{"formula": "the reaction AlClF* → AlF* + Cl* on Al/Ir-terminated IrAl(110)", "xc": "optB88-vdW//rev-vdW-DF2", "remark": "the same calculation in rev-vdW-DF2 missed its lab check", "transition-state energy relative to the adsorbed reactant [eV]": 0.48}
{"formula": "non-crystalline In–Ga–Zn oxide with [In]:[Ga]:[Zn] = 1:1:4", "case": "In atom (bonded to 5 O; to 6 O without the defect; 2.59 Å from the defect) at interstitial H (charge +1; as a hydroxyl; nearest metals Ga at 2.4 Å, Zn at 2.6 Å, In at 2.6 Å, Ga at 3.1 Å and Ga at 3.5 Å)", "xc": "HSE06 on r2SCAN geometries", "remark": "such values missed their lab check, which had only other elements; a learned potential made the glass", "¹¹⁵In C_Q [MHz]": -249}